First-principles data

PET-OMat-S (machine-learned potential) predicts that the neutral Cd vacancy (V_Cd) (site 1 of 2) in orthorhombic Mg₃Cd₃Zn₂O₈ [Amm2] (32-atom cell, chemical potentials of the pure elements) has an E_f of 3.14 eV. r2SCAN+rVV10 predicts that Ti-site Mn (Mn_Ti) in cubic ZrTiMoIr [F4̄3m] (1 out of 8) has a substitution energy E_sub of 1.12 eV.